Computed values

hexagonal dicobalt boride (Co2B) (space group P6222) by DFT (r2SCAN) => density 8.29 g/cm³, energy above competing phases 9 meV/atom, cohesive energy 5.40 eV/atom, states at Fermi level 0.71 per eV per atom [experiment: Co2B (I4/mcm): density = 8100 kg/m³, or 8.1 g/cm³]